formula, symmetry, theory, remark, energy of mixing from Sc4GaN5 and Sc4AlN5 in the R-3m structure [meV/atom]
Sc8AlGaN10, R-3m, AM05, doubtful: it includes the strain energy of another functional's geometry, 0.709